When ZrAg3Si (space group P4/m, tetragonal) is calculated with r2SCAN meta-GGA, the total magnetic moment per atom is 0.00 μB/atom.
When orthorhombic SrTcO3 is calculated with DFT (PBEsol), the volumetric mass density is 6.43 g/cm^3 and the energy relative to competing phases is -26 meV/atom.
When K4RuO4 (space group I4/m, tetragonal) is calculated with r2SCAN meta-GGA, the ΔH_f is -1.30 eV atom⁻¹.
When Fe9Ga7 (space group Cmmm, orthorhombic) is calculated with LDA, by the generalised Bloch theorem, the spin-spiral period from the generalized Bloch theorem is 10 Å.
When TiMn3RuP4 (space group C2/m) is calculated with r²SCAN+rVV10, the volume is 13.4 A^3/atom.
When Sc2SbTe5 (space group C2/m, monoclinic) is calculated with r²SCAN+rVV10, the total magnetic moment per atom is 0.00 μB/atom.
In experiments on SiO2 (amorphous, fused silica), the band gap is 8.9 eV. When keatite (silica) is calculated with PBE0, the calculated E_g is 8.33 eV.
We ran the learned potential PET-MAD, at its own relaxed structure and not DFT's on CsRuClO3 (space group Pmc2_1, orthorhombic) and found that its V_0 (MLIP-relaxed structure) is 20.28 A^3/atom, its formation energy from a machine learning potential at its own optimized geometries is -1.154 eV atom⁻¹ and its ML-potential decomposition energy (negative if stable, all structures relaxed with the same potential) is 196 meV/atom.
We ran r²SCAN+rVV10 on TaNb2Se5 (space group P2_1/m, monoclinic) and found that its ΔH_f is -1.01 eV atom⁻¹.
When Fe7Rh4Ga (space group P-3m1, trigonal) is calculated with r2SCAN meta-GGA, the largest local moment is 3.30 Bohr magnetons, the μ_0M is 1.78 T, the Fermi-level spin polarization magnitude is 47 % and the energy of the lowest non-ferromagnetic order relative to the ferromagnetic state is 58 meV per magnetic atom.
We ran r2SCAN meta-GGA on TiSi2N4 (space group Pnma, orthorhombic) and found that its calculated E_g is 2.07 eV.
We ran HSE06 hybrid DFT on Mn2VO5 (space group C2/c, monoclinic) and found that its HSE06-calculated average altermagnetic (AM) splitting of opposite-spin bands is 0.082 eV.